{"formula": "O vacancy with added H near the amorphous Al₂O₃/amorphous InGaZnO₄ interface", "case": "z = 2.0 Å into amorphous Al₂O₃, with z = 0 at interface 2", "xc": "r2SCAN meta-GGA", "remark": "one site in one model; a lower structure may be missing; the passivant doesn't stay bonded at the defect; a nearby site is lower; a lower state of another sort isn't counted; includes a wider rearrangement of the stack; not checked against measurements", "binding energy versus interstitial H 5.2 Å into amorphous Al₂O₃, positive if bound, p-type limit with EF at the a-InGaZnO₄ VBM [eV]": 0.00, "binding energy of H relative to interstitial H at 5.2 Å into the amorphous Al₂O₃, positive for bound, EF at the a-InGaZnO₄ midgap [eV]": 0.00, "E_bind (> 0 if bound) relative to interstitial H 5.2 Å into amorphous Al₂O₃, EF at CBM (a-InGaZnO₄) [eV]": 0.00}
{"formula": "m-HfO₂(1̄11) surface with mixed hydroxylation, 2.3 bridging and 2.3 terminal OH per nm²", "case": "reaction O-H* + O-Hf(C5H5)(NMe2)2* → (O)2Hf(C5H5)(NMe2)* + HNMe2 (later ligand exchange; following O-H* + HfCp(NMe2)3 → O-Hf(C5H5)(NMe2)2* + HNMe2; the grafted Hf is bonded to two O of the surface), slab model with a 1.31 nm² lateral cell", "xc": "ωB97M-V//r²SCAN+rVV10", "remark": "not checked against measurements", "ΔE to the non-interacting products (reaction energy) [eV]": 1.00, "ΔEr to the adsorbed product state, prior to desorption [eV]": 0.39, "ΔE_des of the gaseous product [eV]": 0.61}
{"formula": "C49-ZrSi₂(001)/O (2.4 nm⁻²)/C49-ZrSi₂(001) structure", "case": "bottom-to-top order, close-packed directions parallel", "xc": "r²SCAN + Landauer transport", "remark": "this method missed its lab check on sharp joins of pure metals; an idealized interface; may not be converged", "Sharvin-corrected specific resistance [fΩ m²]": 1.05, "R̄ [%]": 28.0, "Landauer G/A [×10¹⁵ S/m²]": 0.2675}
{"formula": "a shorted capacitor of polar (Pca21) HfO2 (001) between Cu(111) electrodes", "case": "8 cation planes thick, fcc Cu strained to fit the film, abrupt single-domain model, polarization counted from cubic fluorite", "xc": "r²SCAN+rVV10", "remark": "not checked against measurements; the electrode is strained by up to 5.3%", "mid-film out-of-plane polarization as a fraction of the bulk value [%]": 108}
{"formula": "free-standing ZrO₂ slab (parent phase: polar orthorhombic Pca21, orientation: (001), cation layers: 6)", "case": "polar axis c, 1×2 cell, with 2 × (OH⁻ added on the positive face and H⁺ added on the negative face), doped with 1 Al for Zr and 1 interstitial H per 53 Å² cell, dopants in the outermost cation layer at the polarization's positive face", "xc": "one-shot HSE06 on r²SCAN+rVV10 orbitals and geometries", "remark": "the same calculation in r2SCAN+rVV10 missed its lab check", "Al segregation energy with respect to the middle of the slab (negative values favor segregation) [eV per Al]": -1.352}
{"formula": "freestanding (1̄11)-oriented monoclinic HfO₂ (P21/c) thin film with a thickness of 6 cation layers", "case": "2×1 cell, bare, doped with 2 Al for Hf and 1 O vacancy per 87 Å² cell, dopants in the outermost cation layer", "xc": "one-shot HSE06 on r²SCAN+rVV10 orbitals and geometries", "remark": "not checked against measurements; the k-mesh can miss a band edge", "ionization energy of the surface near the dopants [eV]": 7.14, "ionization energy at the surface far from the dopants [eV]": 7.60, "electron affinity Eea of the film face nearer the dopant atoms [eV]": 1.72, "electron affinity (EA) at the face farther from the dopants [eV]": 2.18, "theoretical band-gap energy (counting any surface states) [eV]": 5.42}
{"formula": "AlMe2Cl adsorbed on chlorinated rutile TiO2(110), with 2.6 terminal Cl and 2.6 bridging Cl per nm²", "case": "coverage 0.87 per nm², intact", "xc": "r²SCAN+rVV10", "remark": "at best metastable, as a reacted form is lower in r2SCAN+rVV10", "min. d(Cl–Ti), adsorbate Cl to surface Ti [Å]": 2.48, "min. d(Al–O), adsorbate Al to surface O [Å]": 1.89, "largest Δd(Al-Cl) on adsorption [Å]": 0.247, "largest Δd(Al-C) on adsorption [Å]": 0.017}
{"formula": "the reaction Al(C2H5)3F* → Al(C2H5)2F* + C2H5* on Al-terminated γ-TiAl(110)", "xc": "harmonic transition-state theory on rev-vdW-DF2", "remark": "this method missed its lab check on barriers", "log10(k1/s⁻¹), forward step, T = 200 °C": 4.7, "log10(k1/s⁻¹), forward step, T = 300 °C": 5.9, "log10(k1/s⁻¹), forward step, T = 400 °C": 6.8, "log10 of the reverse reaction rate per site in s⁻¹ at unit coverages and 300 °C": 3.8}